DFT results

Q: What does revTPSS give for Ag2B2STe2Se (C2)?
A: The direction-averaged hole mass m_h (harmonic mean) is 0.414 mₑ.

Task: estimate the mBEEF result for MoSnS4 (I-4) (remark: doubtful: the gap is so narrow that the bands may be inverted).
Answer: direction-averaged hole mass m_h (harmonic mean) 0.340 mₑ